First-principles data

compound	space group	theory	remark	ΔE_mix vs. P4/mmm Zr2MnRh and P4/mmm Zr2FeRh [meV/atom]
Zr6Mn2FeRh3	Cmmm	OFR2	doubtful: it includes the strain energy of another functional's geometry	11.10